First-principles data

* HfPd2In (P4/mmm): PBEsol+DMFT maximum long-time d-shell magnetic moment in the paramagnetic phase 0.033 μ_B, instantaneous d-shell moment (maximum over sites) 0.775 μ_B, mass enhancement factor 1.012
* Ni8Al (I4/mmm): PBEsol+DMFT maximum long-time d-shell magnetic moment in the paramagnetic phase 0.221 μ_B, instantaneous d-shell moment (maximum over sites) 1.024 μ_B, mass enhancement factor 1.937
* B19 AuTi, [010] axis strained uniaxially by +1.5%: PBEsol+DMFT maximum long-time d-shell magnetic moment in the paramagnetic phase 0.595 μ_B, instantaneous d-shell moment (maximum over sites) 1.748 μ_B, mass enhancement factor 1.630
* MgFeO2 (Pmmm): PBEsol+DMFT maximum long-time d-shell magnetic moment in the paramagnetic phase 3.834 μ_B, instantaneous d-shell moment (maximum over sites) 3.855 μ_B
* Pt<sub>2</sub>S<sub>6</sub>V (P-3m1): PBEsol+DMFT maximum long-time d-shell magnetic moment in the paramagnetic phase 1.018 μ_B, instantaneous d-shell moment (maximum over sites) 1.971 μ_B, mass enhancement factor 1.827
* Cr<sub>2</sub>Cu<sub>3</sub>Ge (P6<sub>3</sub>/mmc): PBEsol+DMFT (remark: not the ground state) maximum long-time d-shell magnetic moment in the paramagnetic phase 4.251 μ_B, instantaneous d-shell moment (maximum over sites) 4.351 μ_B
* Fe<sub>4</sub>Mn<sub>4</sub>Ni (I4/mmm): PBEsol+DMFT maximum long-time d-shell magnetic moment in the paramagnetic phase 1.464 μ_B, instantaneous d-shell moment (maximum over sites) 2.386 μ_B
* MnMo<sub>3</sub>Se<sub>8</sub> (R-3m): PBEsol+DMFT maximum long-time d-shell magnetic moment in the paramagnetic phase 3.057 μ_B, instantaneous d-shell moment (maximum over sites) 3.339 μ_B
* CoCuFe<sub>3</sub>Pd (P3m1): PBEsol+DMFT maximum long-time d-shell magnetic moment in the paramagnetic phase 2.346 μ_B, instantaneous d-shell moment (maximum over sites) 2.625 μ_B
* Pt2Ti2MoWS12 (C2): PBEsol+DMFT maximum long-time d-shell magnetic moment in the paramagnetic phase 1.424 μ_B, instantaneous d-shell moment (maximum over sites) 2.147 μ_B
* AgCo<sub>2</sub>Ni<sub>5</sub> (P2), (001)-plane biaxial strain: -0.75%: PBEsol+DMFT maximum long-time d-shell magnetic moment in the paramagnetic phase 1.318 μ_B, instantaneous d-shell moment (maximum over sites) 1.762 μ_B, mass enhancement factor 2.957
* HO<sub>2</sub>SrV (P4/mmm): PBEsol+DMFT maximum long-time d-shell magnetic moment in the paramagnetic phase 1.836 μ_B, instantaneous d-shell moment (maximum over sites) 2.196 μ_B, mass enhancement factor 5.983